DFT results

- ScHf5Si4 (#83): r2SCAN atomic volume 18.1 Å³ per atom
- TiMoC2 (R-3m): LDA reflectivity at 58.4 nm (TDDFT) 31.4 %, reflectivity at 30.4 nm (TDDFT) 1.93 %, absorption length at 58.4 nm (TDDFT) 5.6 nm, absorption length at 30.4 nm (TDDFT) 9.0 nm
- MgCdTeSe (#160): r2SCAN+rVV10 theoretical density 4.69 g/cc, E_compound − E_competing phases 72 meV/atom, cohesive energy Ec 3.01 eV per atom
- MgAl2GeN4 (#31): r2SCAN+rVV10 theoretical density 3.91 g/cc, E_compound − E_competing phases 5 meV/atom, cohesive energy Ec 5.30 eV per atom